Computed values

bare Ru(0001), band of the symmetric Ru-F stretch of F bonded to three Ru (2 modes per cell) at the reacting site after the step WF5* → WF4* + F* (earlier: WF6 dissociates at its bond to F), 1.0 nm² cell; rev-vdW-DF2 (remark: the product may have lower forms); ⟨d⟩ of the stretching bonds 2.253 angstrom
interstitial Ge in a-Si:H with 10 at.% H, total cell charge 0, mean over cells of the lowest-energy site; DFT (r2SCAN) (remark: this method missed its lab check; a learned potential made the glass); nearest-neighbour distance from Ge 2.07 angstrom
amorphous Ga2O3, O atom (neighbours Ga at 1.79 Å (which has 4 O), Ga at 1.84 Å (4 O)), defect-free, melt-quenched sample 6, broadened by 1 eV, energy scale aligned to the experimental peak of ZnO; r2SCAN with half a core hole (remark: such values missed their lab check; a learned potential made the glass); O K-edge absorption onset at a cross section of 0.25 Mb 532.09 eV; centroid energy of the O K-edge absorption spectrum between 528 and 548 eV 538.61 eV; O K-edge XAS peak position (1st of 3 peaks) 535.2 eV; hν at the 2nd of 3 O K-edge absorption maxima 536.9 eV; O K-edge absorption peak energy (3rd of 3 peaks) 539.0 eV
a-In–Ga–Zn–O with cation ratio In:Ga:Zn = 1:3:6, O atom (bonded to 1 In, 1 Ga and 1 Zn; 3.98 Å from the defect) at an O vacancy with one H 2.3 Å away (charge -1; as H on metal; the missing O was bonded to 1 Ga and 3 Zn; the metals nearest to the vacant site are Ga at 1.5 Å, Zn at 1.7 Å, Zn at 1.7 Å, Zn at 2.6 Å and In at 3.4 Å); LAK on r2SCAN geometries (remark: such values missed their lab check; a learned potential made the glass; metals trap two of the electrons, and in HSE06 such forms are almost never as stable as charge +1); C_Q (e²qQ/h) of ¹⁷O 3.57 MHz
SiO2 on 4H-SiC(11-20), O atom (bonded to 3 Si at 1.82 to 1.84 Å; 0.3 Å from the defect's centre; 2.5 Å into the 4H-SiC from the interface) at a C vacancy (charge +1; spin moment 1 μB; 2.2 Å into the 4H-SiC from the interface) in a stack; hybrid DFT (HSE06) (remark: one small model of the interface; atoms move off their sites); IAO atomic charge of oxygen in the electronic ground state -0.78 e
dissociation of adsorbed SiF2N(CH3)2 into adsorbed SiFN(CH3)2 and F on Si/Ti-terminated C54 TiSi2(131) (a < b < c setting); harmonic transition-state theory on rev-vdW-DF2 (remark: this method missed its lab check on barriers); log10 of the rate constant of the forward reaction in s⁻¹ at 200 °C 12.2; log10 of the rate constant of the forward reaction in s⁻¹ at 300 °C 12.4; log10 of the rate constant of the forward reaction in s⁻¹ at 400 °C 12.4; log10 of the reverse rate coefficient in s⁻¹ per surface site at 300 °C, for unit coverages of the reacting species 7.8
otherwise clean AlAs(110), reaction H* + H* → H2(g) (recombinative desorption) at two bonded surface atoms (Al-H and As-H), calculated in a cell of 1.36 square nanometers; r2SCAN+rVV10 (remark: not checked against measurements); reaction energy to the separated products 0.23 eV; E_adsorbed products − E_reactants, before desorption 0.12 eV; gaseous product desorption energy 0.11 eV
4H-SiC in P63mc, Sc on Si's site next to interstitial F, 4H polytype, charge -1, spin 1/2, on the quasi-cubic site of Si, about C1 symmetry, nucleus: Sc with 1 F at 2.11 Å and 4 C at 2.11 to 2.26 Å, part of the defect, 2.26 Å from the atom with the most spin; PBEsol on HSE06 geometries (remark: not checked against measurements; this charge is never the stable one); scandium-45 quadrupole coupling constant (QCC) 15.7 MHz
monoclinic hafnium oxide, Ta_Hf-Y_Hf complex, charge 0, atom: O with 1 Ta at 1.91 Å, 1 Hf at 2.16 Å and 1 Y at 2.22 Å, 1.9 Å from the defect; PBEsol ΔSCF on r2SCAN geometries (remark: such values missed their lab check); O 1s XPS chemical shift vs. the equivalent site in the defect-free crystal 0.10 eV; O 1s core-level shift with respect to the site-averaged pristine bulk value -0.13 eV
a-Al2O3 on a-SiO2, Al atom (bonded to 4 O at 1.75 to 1.94 Å and 1 Al at 2.67 Å; 2.7 Å from the defect's centre; 5.3 Å into the amorphous Al2O3 from the interface) at an O vacancy (charge -2; 5.2 Å into the amorphous Al2O3 from the interface) in a stack; HSE06 ΔSCF (remark: atoms' shifts narrowly missed their lab check; one small model of the interface; the frozen core made Al's shifts 12% off in test molecules); Al 2p binding energy shift relative to the average inside the defect-free amorphous Al2O3 -1.61 eV
hydrolysis of the Si–Ge bond in the SiGe cluster model SiF3-Ge(GeH3)3 by H2O in aqueous solution, model with 3 extra explicit waters, reacting associatively in pure water; B3LYP-D4/C-PCM (remark: this method missed its lab check; ωB97M-V's barriers for Ge and SiGe are far above those from measured etch rates); ΔG at 25 °C from the lower to the upper of the two points defining the ωB97M-V barrier 95.1 kJ/mol
Cl adatom on Rh(100); r2SCAN+rVV10 (remark: the program warned about an electronic state); distance to the closest Rh atom at the energetically most favorable site 2.51 angstrom; vertical adatom height in the most favourable adsorption site, referenced to the clean surface's outermost atom 1.61 angstrom; Bader charge at the most stable site -0.44 e; abs(μ_spin) on the adatom (Hirshfeld, lowest site) 0.00 μB
gaseous AlMe3(AsH3), name: (arsine)trimethylaluminium; binary-encounter-Bethe (BEB) theory on G0W0 levels//ωB97X-D3(BJ) (remark: not checked against measurements); E(σ_max) for electron-impact ionization 64 eV
near-interface H interstitial in the o-HfO2(100)/a-SiO2 stack, on the a-SiO2 side, 2.8 Å from interface 2, bonds: 1 O at charge +1, 1 Hf and 1 Si at charge -1; TASK (remark: one site in one model; its depth differs with its charge; the same calculation in HSE06 missed its lab check); ε(+1/-1) above the valence band of orthorhombic-phase HfO2 3.76 eV
gaseous Co(CO)(NO)(CNMe), name: carbonyl(methyl isocyanide)(nitrosyl)cobalt; G0W0@ωB97X-D3(BJ)//ωB97X-D3(BJ) (remark: not checked against measurements; spin-contaminated); binding energy of occupied level 13 counted down from the HOMO, degenerate levels counted once 14.2 eV; binding energy of occupied level 14 counted down from the HOMO, degenerate levels counted once 14.8 eV; binding energy of occupied level 15 counted down from the HOMO, degenerate levels counted once 15.0 eV; binding energy of occupied level 16 counted down from the HOMO, degenerate levels counted once 15.4 eV; binding energy of occupied level 17 counted down from the HOMO, degenerate levels counted once 15.7 eV; binding energy of occupied level 18 counted down from the HOMO, degenerate levels counted once 16.2 eV
acid dissociation [Mn(C2O4)(H2O)4] ⇌ [Mn(C2O4)(OH)(H2O)3]⁻ + H⁺ in water, ligand, in any protonation state: oxalate; ωB97M-V/SMD//B3LYP-D4 with no outer waters and a literature proton hydration energy (remark: this method missed its lab check; the method's mean absolute error on like measurements is 4.1 log units); negative base-10 logarithm of the acid dissociation constant at 25 °C 11.4; ΔrG° at 25 °C 64.9 kJ/mol
amorphous oxide of Ga and Zn in the atomic ratio 5:1, O atom (bonded to 3 Ga; 2.53 Å from the defect) at interstitial H (charge -1; as H on metal; nearest metals Ga at 1.6 Å, Ga at 1.6 Å, Ga at 2.9 Å, Ga at 3.0 Å and Ga at 3.3 Å); DFT (r2SCAN) (remark: not checked against measurements; a learned potential made the glass; usually not the lowest form at this charge; without the cell's charged background, about 0.2 eV higher per unit of positive charge; with the core hole its sign may differ); initial-state O 1s core-level binding energy shift relative to the O average in the defect-free film -0.06 eV; initial-state chemical shift of the O 1s XPS binding energy from the same atom's defect-free value 0.07 eV
diamond-cubic germanium, Ga_Ge-Si_Ge complex, at the measured lattice, charge -1, atom: Si with 1 Ga at 2.38 Å and 3 Ge at 2.40 Å, part of the defect; r2SCAN ΔSCF (remark: such values missed their lab check; one k-point can split like atoms by about 0.3 eV; the frozen core may make Si's shifts 10 to 20% too large); Si 2p binding energy minus that of silicon substituting for germanium in charge state 0 -0.57 eV; Si 2p BE shift due to initial-state effects, relative to the Si-on-Ge defect at q = 0 -0.59 eV; final-state relaxation contribution to the Si 2p BE shift (reference: Si on the Ge sublattice at charge 0) 0.02 eV
a Ge dangling bond (backed by three Ge) near the interface of SiO2 on Ge(001), 1.1 Å into the Ge from interface 2, total charge 0, reaction: Ge• + H2O → Ge-OH + H; RPBE + transition-state theory with a kT/h prefactor (remark: one path at one site in one model; the released atom ends up bonded, not free; a higher saddle may be missing; not checked against measurements); common logarithm of the forward rate coefficient in s⁻¹, with zero-point correction, at 125 °C -11.0; common logarithm of the forward rate coefficient in s⁻¹, with zero-point correction, at 400 °C -1.0; log10 of the ZPE-corrected reverse rate constant in s⁻¹ at 125 °C 5.2; log10 of the ZPE-corrected reverse rate constant in s⁻¹ at 400 °C 8.6
clean Cu(111) surface, Cl atom (in Cl4Ta; bonded to Ta) of the adsorbed product of the step TaCl5 → TaCl4* + Cl*, coverage 1.14 × 10¹⁴ cm⁻²; RPBE ΔSCF on r2SCAN+rVV10 geometries (remark: not checked against measurements; the product may have lower forms); ΔEB(Cl 2p3/2) + Φ(adsorbate-free surface), relative to the average over 5 Cl bonded to Ta in gaseous TaCl5 -2.55 eV
fluorinated wurtzite ZnO(10-10), with 11.9 F per nm², surface Zn atom (bonded to 3 F and O, and to Cl of the adsorbate; 1.4 Å below the adsorbate-free surface's top heavy atom) beside reacted SiH2Cl2 (split into ClFH2Si (with F from the slab, with no bond to the surface) and Cl (on Zn)), coverage 0.75 per nm²; HSE06 ΔSCF on r2SCAN+rVV10 geometries (remark: its lab check passed, but had no case like this; the surface is metastable, as it has a lower form; its calibration, in a metal, may not carry over; other products may be lower); Zn 2p3/2 binding energy (referenced to the vacuum level of the adsorbate-free surface, calibrated to one measured line) 1028.98 eV
β-Si3N4(0001) with 6.0 NH2 and 6.0 NH per nm², etch step (*N)2SiF2 + SF4(g) → (*N)SiF3 + *N(SF3) (SF4 breaking the Si-N back bond; once the site has reacted with 1 HF; the site also has a dative bond to *NH2), 1.50 nm² cell; RPBE//r2SCAN+rVV10 (remark: not checked against measurements); reactant adsorption energy (negative if bound) -0.03 eV; product energy minus the sum of the isolated reactant energies 1.97 eV
tetragonal rutile tin dioxide, point defect Mo_Sn, charge +1, spin 1/2, about D2h symmetry, nucleus: Mo with 6 O at 1.94 to 1.99 Å, part of the defect and with the most spin; r2SCAN on HSE06 geometries (remark: not checked against measurements; the sign means little, as η is near 1); ⁹⁵Mo nuclear quadrupole coupling constant -4.55 MHz
bixbyite indium oxide, N_O-Vac_In complex, 6-fold O-coordinated In site, mean distance 2.19 Å, total magnetic moment 1 μB for q = +1 and 2 μB for q = 0, metastable configuration for q = +1; HISS (remark: one charge is never the lowest (negative U)); mass-weighted displacement ΔQ between charge states +1 and 0 4.34 amu^½ Å; maximum atomic displacement between charge states +1 and 0 0.58 angstrom